Computed values

Mg$_{3}$CdTe$_{4}$ (P$\bar{4}$3m), $\mathrm{Ge_{Cd}}$, ordered alloy | r2SCAN+rVV10 | nearest-neighbour Ge–Te distance, charge state +2: 2.63 angstrom | off-center distance of the Ge dopant, charge state +2: 0.01 angstrom